Simulation summary

Crystal, Symmetry, Case, Functional, Remark, Result
ordered GeSe0.25S0.75, #6, -, DFT (LDA), -, harmonic average of the effective mass of holes over crystal directions 0.461 m_e
(11-20) B4N2PAs surface, #156, thickness t = 7.4 Å, DFT (LDA), "doubtful: the cells may differ in a second way, such as a distortion that only some of them made, so their differences needn't come from the stated change", electron affinity χ 4.2 eV
GdEuO2, #160, -, MACE-MPA-0 (machine-learned potential), -, ΔEf -2.9 eV per atom
TaWCN, #25, "neutral N vacancy defect (VN), supercell of 32 atoms", DFT-PBE, -, DOS within ~0.4 eV of EF 0.236 states/eV per atom
(11-20) NbBSi2 surface, #160, thickness t = 7.8 Å, DFT-PBEsol, -, vacuum work function 4.4 eV
ordered In0.5Ga0.5As, -, "(100) slab, t_film ≈ 12 Å, surface ∥ parent {11-20}_hex, P replacing the outermost As", PBE+D4, -, calculated direct band gap 0.953 eV
Bi2Se, I41/amd, -, DFT (r2SCAN), -, DOS within ~0.4 eV of EF 0.279 states/eV per atom
Hf2ZrCN2, Imm2, "(010) surface, 9.2 Å film", WC, -, DOS within ~0.2 eV of EF 0.227 states/eV per atom